With HSE06, we obtain for triclinic Zn15Hf16RuO48 (P1, triclinic) a magnetic moment of 0.00 μB per atom.
With r²SCAN, we obtain for the (110) surface of Pd5Tl3 (Cmcm) a work function of 4.32 eV.
Calculations on cubic Hf5Zr4Pt18 (F-43m, cubic) with r²SCAN yield a calculated band gap of 0.00 eV.
Calculations on the monoclinic NaBi3O8(001) surface (C2/m, monoclinic) with r2SCAN+rVV10 yield a surface energy of 0.93 J/m².
With r²SCAN, we obtain for orthorhombic Ni6RuPt5 (Pmmm, orthorhombic) a calculated band gap of 0.00 eV.
Calculations on trigonal MgGaS2Cl (P321, trigonal) with r2SCAN+rVV10 yield a volume of 21.8 Å³ per atom.
With HSEsol, we obtain for SrPH (P21/m) a formation energy of -0.86 eV per atom.
Calculations on cubic KBa12Sr3Ir8Ta8O48 (F-43m, cubic) with r²SCAN yield a volume of 13.2 Å³ per atom.
Calculations on RbKGa2O4 (I-4) with HSE06 yield a formation energy of -1.88 eV per atom.
With r²SCAN, we obtain for the rhombohedral GaAlO3(0001) surface (R32, rhombohedral) (remark: from the mean of two faces 0.3 eV apart) a semilocal electron affinity of 1.80 eV and a semilocal ionisation energy of 6.79 eV.
With r²SCAN, we obtain for monoclinic Zn2Ge2AsP3 (C2, monoclinic) a density of 4.49 g/cm³, an energy above competing phases of 4 meV/atom and a cohesive energy of 3.24 eV/atom.
Calculations on KSrCaNF2 (R3m) with r²SCAN yield a density of 3.18 g/cm³, an energy above competing phases of 35 meV/atom and a cohesive energy of 4.27 eV/atom.
Calculations on monoclinic Ni3IrPt2 (C2/m, monoclinic) with r²SCAN yield a shear modulus of 120 GPa and a Young's modulus of 308 GPa.
Calculations on cubic FeNiBeSi (F-43m, cubic) with r²SCAN yield a formation energy of -0.39 eV per atom.
Calculations on tetragonal LiZnGa3As4 (P-42m, tetragonal) with r²SCAN yield a density of 5.13 g/cm³, an energy above competing phases of 53 meV/atom and a cohesive energy of 3.02 eV/atom.
With r2SCAN+rVV10, we obtain for triclinic Bi2CrV2WO14 (P-1, triclinic) a density of 6.44 g/cm³, an energy above competing phases of 61 meV/atom and a cohesive energy of 5.40 eV/atom.
Calculations on rhombohedral Hf2Zr5B4N4 (R3m, rhombohedral) with r²SCAN yield a formation energy of -1.40 eV per atom.
With band alignment in G0W0 (on r2SCAN's bands), we obtain for the hexagonal Na3Al2H9(10-10) surface (P63/m, hexagonal) (remark: about 1.6 eV more on a face of like energy) an ionisation energy by G0W0 at the most stable face of 6.13 eV and an electron affinity by G0W0 at the most stable face of 0.57 eV.
Calculations on orthorhombic LaCo4Ga (Cmmm, orthorhombic) with r²SCAN yield a density of 7.96 g/cm³, an energy above competing phases of 86 meV/atom, a cohesive energy of 4.42 eV/atom and a states at Fermi level of 0.50 per eV per atom.
Calculations on H_i in monoclinic ZnIr2S4 (C2/m, monoclinic) with the study of a defect (r2SCAN, against HSE06's band edges) yield a formation energy of interstitial H⁺ at the valence-band top of 0.52 eV and a defect's formation energy in mid-gap, under the growth that favours it of 1.14 eV.
Calculations on orthorhombic Cu3MoAsSe3 (Pma2, orthorhombic) with r²SCAN yield a volume of 21.8 Å³ per atom.
Calculations on orthorhombic TaNbC (Pca21, orthorhombic) with r²SCAN yield a magnetic moment of 0.00 μB per atom.
With LDA, we obtain for C_i in tetragonal Sc2Hf4Pd16Si7 (P4/mmm, tetragonal) a binding energy of one added C atom of 1.69 eV, a volume that one added C atom takes up of -0.4 Å³ and a change of the cell's net moment with one C atom added of 0.00 μB.
Calculations on monoclinic Bi2CdS4 (C2/m, monoclinic) with DD-r2SCANH with spin-orbit coupling yield an excess of the least direct gap over the band gap by DD-r2SCANH of 0.18 eV.